We ran r2SCAN on HSE06 geometries on cobalt on the aluminum site (Co_Al) in AlN (charge 0, spin 2, about Cs symmetry, nucleus: Al with 4 N at 1.88 to 1.90 Å, 3.13 Å from the atom with the most spin, mean of 2 alike) and found that its ²⁷Al CQ is 1.55 MHz and its spin density integrated over the atom's Voronoi cell is 0.008 electrons.